{"formula": "Au2Ni7", "sg": "P-31m", "case": "platinum dopant on a nickel site (Pt_Ni) (next to 6 Au and 6 Ni), 1 in 21", "xc": "LDA", "remark": "doubtful: it includes the strain energy of another functional's geometry", "energy of substitution [eV]": 0.28}
{"formula": "HfFe2Ge", "sg": "Fm-3m", "xc": "HSE06", "theoretical energy band gap [eV]": 1.73}
{"formula": "Ni2Sc2O7", "sg": "Fd-3m", "case": "cobalt dopant on a nickel site (Co_Ni), 1 in 8", "xc": "r²SCAN+rVV10", "energy of substitution [eV]": -0.42}
{"formula": "TaNbCo3Cu", "sg": "R3m", "case": "Hf substituting for Ta, 1 in 4", "xc": "r²SCAN", "energy of substitution [eV]": -0.52}
{"formula": "AgScSe2", "sg": "P2_12_12_1", "xc": "GGA-PBEsol", "mean atomic volume [A^3/atom]": 21.3}
{"formula": "AuIrTi", "case": "(100)-oriented slab, about 13 Å thick (on the ordered crystal's own axes), with Cu for the outermost Au", "xc": "GGA-PBEsol", "E_vac − EF [eV]": 4.68}
{"formula": "PdPt3Si8", "sg": "C2/m", "xc": "r²SCAN", "density [g cm⁻³]": 7.953, "average nearest-neighbour interatomic distance [angstrom]": 2.394, "cell parameter a [angstrom]": 11.31, "unit cell dimension b [angstrom]": 5.613, "unit-cell edge length c [angstrom]": 8.264, "cell angle beta (conventional cell) [degrees]": 133.2}
{"formula": "ZnMg5O6", "sg": "P-3m1", "case": "indium dopant on a zinc site (In_Zn), 1 in 4", "xc": "HSE06", "remark": "doubtful", "total spin magnetic moment of the cell [μB]": 0.500, "maximum local spin moment [μB]": 0.155}
{"formula": "AsSBr", "sg": "P2_1/m", "case": "free-standing 2D crystal, 2 layers", "xc": "HSE06+D3", "cleaving energy [J m⁻²]": 0.18}
{"formula": "Cu2AgPt(110) surface", "sg": "P4/mmm", "case": "7.9 Å film", "xc": "PET-OMat-S (machine-learned potential)", "surface energy σ [J m⁻²]": 1.42}
{"formula": "BiGaMg2N4", "sg": "Pmc2_1", "xc": "r²SCAN", "electron effective mass m* [m_0]": 0.10}
{"formula": "V5Si(100) surface", "sg": "Cmmm", "case": "4.1 Å film", "xc": "r²SCAN+D3(BJ)", "E_vac − EF [eV]": 4.60}